First-principles data

DFT (PBEsol) gives LaTlS2 [No. 166] an elastic Debye temperature of 212.7 K. DFT (PBEsol) gives Ba2SrI6 [No. 189] an elastic Debye temperature of 146.3 K. DFT (PBEsol) predicts that Y2Sc2BiS3 [Cmmm] has an elastic Debye temperature of 334.3 K. PET-OMAD-S (machine-learned potential) gives ordered In0.5Al0.5Te [No. 166] an elastic Debye temperature of 208.9 K. HSE06 hybrid DFT gives Hf3Ga3Al2 [No. 47] an elastic Debye temperature of 362.1 K. r2SCAN meta-GGA gives ScMgAg2Au3 [No. 5] an elastic Debye temperature of 193.9 K. DFT (PBEsol) gives Zn3PbHg2S6 [P1] an elastic Debye temperature of 188.6 K. r2SCAN meta-GGA gives Ta2ZnC [No. 166] (fixed Mo2ZnC cell) an elastic Debye temperature of 415.8 K. DFT (PBEsol) gives Zr4HfWN6 [No. 12] an elastic Debye temperature of 414.7 K. HSE06 hybrid DFT gives Ca2MgO3 [Immm] an elastic Debye temperature of 711.9 K. r2SCAN meta-GGA gives Ca2LaPt2PdGe3 [No. 38] (fixed Ca2LaPt2PdSn3 cell) an elastic Debye temperature of 182.4 K. r2SCAN meta-GGA gives Ir2NiCuAl4 [No. 38] an elastic Debye temperature of 425.6 K. MACE-MPA-0 (machine-learned potential) gives In4AlAs3Sb2 [No. 44] an elastic Debye temperature of 210.3 K. DFT (PBEsol) predicts that MgZn2Se3 [No. 119] has an elastic Debye temperature of 258.5 K. HSE06 hybrid DFT predicts that Ag2Zn2AlGaSe6 [No. 1] has an elastic Debye temperature of 238.9 K. DFT (PBEsol) predicts that BaPbHgO2Br2 [No. 8] has an elastic Debye temperature of 164.4 K. DFT (PBEsol) gives ordered Hg0.6Zn0.4S [No. 119] an elastic Debye temperature of 214.3 K. r2SCAN meta-GGA predicts that Fr4MgP2 [No. 166] has an elastic Debye temperature of 93.02 K. r2SCAN meta-GGA gives TiTa2W8 [C2/m] an elastic Debye temperature of 326.1 K. r2SCAN meta-GGA predicts that BaIr2Ga5 [No. 71] (fixed BaNi2Ga5 cell) has an elastic Debye temperature of 261.5 K. MACE-MPA-0 (machine-learned potential) predicts that MnPb4 [Fmmm] (remark: not the ground state) has an elastic Debye temperature of 104.9 K. PET-MAD-S 1.6 (machine-learned potential) gives Al3B2As4Sb [Cm] an elastic Debye temperature of 435.4 K. GAM gives NaTl2TaSe4 [No. 121] an elastic Debye temperature of 99.36 K. SevenNet-0 (machine-learned potential) predicts that V3Pt5 [No. 65] has an elastic Debye temperature of 265.4 K.